Computed values

HSE predicts that C on N's site next to interstitial H in beta-Si3N4 (P63/m) (on the N site with 3 Si neighbours at a mean 1.73 Å, net spin 0 μB at charge +2 and 1 μB at charge +1, in a metastable form at charge +1) (remark: a lower electronic state was found; one charge is never the lowest (negative U); the pair isn't bound at some charges; such energies were too low in their lab check) has an E_em^vert (e⁻ capture, initial q = +2) of 2.02 eV and a vertical photoionization energy for hole emission from charge state +2 of 3.75 eV.
r²SCAN predicts that Pd migration by the vacancy mechanism in TiSi2 (Cmcm) (on Si's site, paired with a vacancy of Si, axes a < c < b) has a Bader charge on Pd at the saddle point of -0.63 e, a transition-state palladium magnetic moment of 0 Bohr magnetons, a defect relaxation volume in the saddle-point configuration of -2.0 Å^3, a shortest Pd-Ti interatomic distance at the saddle point of 2.60 Å and a shortest Pd-Si interatomic distance at the saddle point of 2.61 Å.
rev-vdW-DF2 predicts that the band of the bend of OH bonded to two Zr (the 2nd highest in wavenumber of 3 such; 3 modes per cell) at the reacting site before the step O-H* + MoO2Cl2 → O-MoO2Cl* + HCl on hydroxylated m-ZrO₂(001) (7.5 μ-OH per nm²) (1.1 nm² supercell) (remark: not checked against measurements) has an out-of-plane IR intensity per cell of 40 km/mol.
CCSD(T)//ωB97X-D3(BJ) gives the gas-phase oxidative addition Pt(CH3)2(CO) + Cl2 → Pt(CH3)2Cl2(CO) (remark: the same calculation in ωB97M-V missed its lab check on transition metals' reaction enthalpies) an enthalpy of reaction at 298 K of -230.5 kJ mol⁻¹.
r²SCAN predicts that a Ga atom (bonded to 4 O; 3.47 Å from the defect) at interstitial H (charge +1; as a hydroxyl; nearest metals Zn at 2.5 Å, Ga at 2.5 Å, Zn at 2.5 Å, In at 2.7 Å and In at 2.7 Å) in amorphous In-Ga-Zn oxide (In:Ga:Zn = 2:1:2) (remark: such values missed their lab check; a learned potential made the glass; includes a lasting rearrangement of the glass) has a ⁷¹Ga quadrupolar coupling constant C_Q of 29.4 MHz and an electric field gradient asymmetry parameter of 0.28.
ωB97M-V//r2SCAN+rVV10 predicts that the reaction Cd* + 2 F* + CH3OH(g) → Cd vacancy + CdF(OCH3)(g) + HF(g) at a top Cd atom (originally bonded to 7 F) on CdF₂(111) surface (surface unit cell of 1.50 nm²) (remark: r2SCAN+rVV10 missed its lab check on which materials etch) has a ΔE_overall per atom removed of 5.16 eV.
TASK predicts that substitutional indium (In_Hf) near the interface in an amorphous HfO₂-on-In₂O₃ stack, both layers amorphous (interface 1, depth 5.4 Å into a-HfO₂, 7 oxygen neighbors) (remark: one site in one model; includes a wider rearrangement of the stack; involves a charge at which the stack's own anions bond to each other; the same calculation in HSE06 missed its lab check) has an effective Hubbard correlation energy U of the defect at charge 0 of -0.84 eV.
r²SCAN predicts that the Mn_Mg defect in ordered Mg₀.₁₂₅Zn₀.₈₇₅Se (#216) (chemically ordered alloy) has a Q_Bader(Mn), q = 0 of 1.13 e.
r²SCAN predicts that a Ga atom (with a share of the trapped electrons; neighbours O at 1.87, 1.89 and 1.91 Å; nearest metal In at 2.74 Å; 1.62 Å from the defect) at an O vacancy (charge 0; the missing O was bonded to 1 In and 2 Ga; nearest metals Ga at 1.6 Å, Ga at 2.1 Å, In at 2.2 Å, Ga at 3.0 Å and Ga at 3.3 Å) in amorphous In-Ga oxide (In:Ga = 1:5) (remark: a learned potential made the glass) has a gain ΔN_s in sphere-integrated s-state occupation, referenced to the same atom in the defect-free system of 0.14.
PBEsol on HSE06 geometries gives Hf on Ge's site in alpha-quartz GeO2 (P3121) (charge +1, spin 1/2, about C1 symmetry, nucleus: Ge with 4 O at 1.72 to 1.74 Å, 4.33 Å from the atom with the most spin) (remark: the sign means little, as η is near 1) a germanium-73 quadrupole coupling constant (QCC) of -8.48 MHz.
ωB97M-V on a saddle from the learned potential OrbMol-v2 gives the gas-phase protolysis Ir(cod)Cp + HCl → Ir(cod)Cl + CpH (cod: 1,5-cyclooctadiene) (remark: not checked against measurements; DFT didn't confirm this saddle) an E_el(TS) − ΣE_el(isolated reactants) for the singlet path of 97.5 kJ mol⁻¹.
LAK on r2SCAN geometries predicts that a Ga atom (with a share of the trapped electrons; neighbours O at 1.89, 1.94 and 2.01 Å; nearest metal Zn at 2.47 Å; 1.8 Å from the defect) at an O vacancy holding one H (charge -1; as H on metal; the missing O was bonded to 1 In, 1 Ga and 1 Zn; nearest metals Zn at 1.5 Å, Ga at 1.8 Å, In at 2.0 Å, Ga at 2.7 Å and Zn at 3.5 Å) in amorphous In-Ga-Zn oxide (In:Ga:Zn = 2:1:1) (remark: such values missed their lab check; a learned potential made the glass; the structure isn't a minimum in HSE06; it may ionize in a larger cell; metals trap two of the electrons, and in HSE06 such forms are almost never as stable as charge +1) has a ⁷¹Ga quadrupolar coupling constant C_Q of -26.6 MHz and an electric field gradient asymmetry parameter of 0.31.